First-principles data

formula  symmetry  theory  result
monoclinic Fr$_{2}$AmO$_{2}$F$_{4}$  C2/m  r2SCAN  hole mass (along b) 16 m_e; hole mass (at 5° from c) 47 m_e
rhombohedral Rb$_{6}$AmO$_{6}$  R$\bar{3}$  r2SCAN  hole mass (in the ab plane) 8.5 m_e; hole mass (along c) 16 m_e